According to Tersoff (force field), Ge3Si in R-3m (+1% biaxial strain in the (0001) plane) has a lowest optical-branch frequency at the BZ center (negative for an imaginary mode) of 75.10 cm^-1.
According to DFT-LDA, PdP2 in C2/c (+0.5% biaxial strain in the (001) plane) has a volume of 16.2 Å^3/atom.
According to DFT (PBE), a freestanding sheet of CdMgCl4 has an electron affinity (EA) of 3.82 eV.
At the DFT (PBEsol) level, a freestanding sheet of BiGaTe3 (remark: doubtful) shows an E_vac − E_VBM of 4.27 eV.